Computed values

compound, space group, case, method, result
RuRh, P-6m2, -, PBEsol+DMFT, largest lasting moment of a d shell in the paramagnet 0.130 μB; largest instantaneous moment of a d shell 1.619 μB; mass enhancement of the quasiparticles 1.215
V2S3Se, Pm, -, PBEsol+DMFT, largest lasting moment of a d shell in the paramagnet 0.493 μB; largest instantaneous moment of a d shell 1.822 μB; mass enhancement of the quasiparticles 1.501
hexagonal MoSeTe, "P63mc, no. 186", -, PBEsol+DMFT, largest lasting moment of a d shell in the paramagnet 0.081 μB; largest instantaneous moment of a d shell 1.817 μB; mass enhancement of the quasiparticles 1.139
Zn2TiO4, Pbam, -, PBEsol+DMFT, largest lasting moment of a d shell in the paramagnet 0.043 μB; largest instantaneous moment of a d shell 1.152 μB
orthorhombic MnFe2Al3, "Cmmm, no. 65", -, PBEsol+DMFT, largest lasting moment of a d shell in the paramagnet 2.650 μB; largest instantaneous moment of a d shell 3.006 μB
orthorhombic W3TiSe4Te4, "Pmm2, no. 25", -, PBEsol+DMFT, largest lasting moment of a d shell in the paramagnet 0.117 μB; largest instantaneous moment of a d shell 1.535 μB; mass enhancement of the quasiparticles 1.038
hexagonal Co3N, "P6322, no. 182", [0001] axis strained uniaxially by -0.75%, PBEsol+DMFT, largest lasting moment of a d shell in the paramagnet 0.565 μB; largest instantaneous moment of a d shell 1.573 μB; mass enhancement of the quasiparticles 2.158
cubic HfMo3N4, "Pm-3m, no. 221", -, PBEsol+DMFT, largest lasting moment of a d shell in the paramagnet 0.290 μB; largest instantaneous moment of a d shell 1.711 μB; mass enhancement of the quasiparticles 1.276
rhombohedral NbAgCo3Ni, "R3m, no. 160", -, PBEsol+DMFT, largest lasting moment of a d shell in the paramagnet 0.532 μB; largest instantaneous moment of a d shell 1.772 μB; mass enhancement of the quasiparticles 1.883
orthorhombic TiS3, "Cmcm, no. 63", under biaxial strain of -1.5% in the (010) plane, PBEsol+DMFT, largest lasting moment of a d shell in the paramagnet 0.042 μB; largest instantaneous moment of a d shell 1.488 μB
tetragonal Mn5Fe3N2, "I4/mmm, no. 139", -, PBEsol+DMFT, largest lasting moment of a d shell in the paramagnet 3.128 μB; largest instantaneous moment of a d shell 3.396 μB
orthorhombic MgVO3, "Cmcm, no. 63", "-3% [001] uniaxial strain, lateral dimensions fixed", PBEsol+DMFT, largest lasting moment of a d shell in the paramagnet 1.007 μB; largest instantaneous moment of a d shell 1.584 μB